DFT results

HSEsol gives BrCl (No. 63) a cell volume per atom of 31.6 Å³ per atom.

r2SCAN+U predicts that lithium manganese ruthenium oxide (LiMnRuO₄) (No. 74) has a maximum local moment m_max of 3.59 Bohr magnetons, a saturation magnetization of 0.31 T and a magnitude of the spin polarisation of the Fermi-level density of states of 100 %.